{"formula": "Au4Pt2La", "sg": "I4/mmm", "xc": "r²SCAN", "intensity reflection coefficient at 450 nm [%]": 46, "intensity reflection coefficient at 550 nm [%]": 48, "intensity reflection coefficient at 633 nm [%]": 57, "intensity reflection coefficient at 650 nm [%]": 60}